Calculated properties

We ran HSE06 on the indium-sulfur pair (In_{Hf}–S_{O}) in monoclinic hafnium(IV) oxide (charge 0, spin 1/2, on the O site with 3 Hf at a mean 2.08 Å, about C1 symmetry, nucleus: O with 2 Hf at 2.06 to 2.07 Å, 1 In at 2.34 Å and 1 S at 2.36 Å, 2.36 Å from the atom with the most spin) (remark: this charge is never the stable one) and found that its atomic p spin population ρ_p (PAW sphere) is 0.313 electrons.
We ran HSE06 on La on Al's site next to Y on Al's site in alpha-Al2O3 [R-3c] (charge +2, spin 1, about C1 symmetry, nucleus: O with 3 Al at 1.86 to 1.92 Å, 1 O at 2.11 Å and 1 La at 2.24 Å, 2.11 Å from the atom with the most spin) and found that its atomic p spin population ρ_p (PAW sphere) is 0.279 electrons.
We ran HSE06 on potassium at the aluminum position (K_{Al}) in w-aluminium nitride (charge -1, spin 1/2, about Cs symmetry, nucleus: N with 4 Al at 1.86 to 1.90 Å, 2.73 Å from the atom with the most spin, mean of 2 alike) and found that its atomic p spin population ρ_p (PAW sphere) is 0.034 electrons.
We ran HSE06 on the chlorine-fluorine pair (Cl_{O}–F_{i}) in monoclinic zirconium(IV) oxide [P2_1/c] (charge +1, spin 1/2, on the O site with 3 Zr at a mean 2.09 Å, about C1 symmetry, nucleus: O with 3 Zr at 2.04 to 2.14 Å, 2.57 Å from the atom with the most spin) (remark: this charge is never the stable one) and found that its atomic p spin population ρ_p (PAW sphere) is 0.019 electrons.